Hf2S (space group P63/mmc), (10-11) surface, 11.2 Å film by PBEsol → surface energy σ 2.04 J/m^2